Formula, Case, Functional, Result
C54 TiSi2 with Ru substituted on Si sites at the (131) twin boundary, "most stable site, one solute atom per 0.73 nm², with a the shortest axis and c the longest", r2SCAN, nearest Si neighbor distance of the Ru solute 2.42 Å; nearest Ti neighbor distance of the Ru solute 2.53 Å; q_Bader of the Ru solute -1.04 e; Voronoi atomic volume of segregated Ru 13.4 Å3
ruthenium substituted for silicon at the (112)[1-10] symmetrical tilt grain boundary in C11b-structured MoSi2, "most stable site, one solute atom per 0.82 nm²", r2SCAN, nearest Si neighbor distance of the Ru solute 2.30 Å; nearest Mo neighbor distance of the Ru solute 2.62 Å; q_Bader of the Ru solute -0.61 e; m_Hirshfeld of the Ru solute 0.00 μB; Voronoi atomic volume of segregated Ru 15.4 Å3